Computed values

When a neutral H interstitial defect (H_i) in ordered AgGa0.5Al0.5O2 [I-4] (32 atoms per supercell) is calculated with LDA, the calculated largest E_g near the Fermi energy is 0.258 eV and the calculated HOMO-LUMO energy gap ΔE_HL is 0.000 eV.